gaseous In(NMe3)⁻, triplet, in loosely held pieces, anion of: (trimethylamine)indium; B2GP-PLYP-D3(BJ)//ωB97X-D3(BJ) (remark: the singlet is spin-contaminated, so the true gap is probably about twice this; another form is lower in this method); electronic energy of the singlet state with respect to the triplet state: 0.14 eV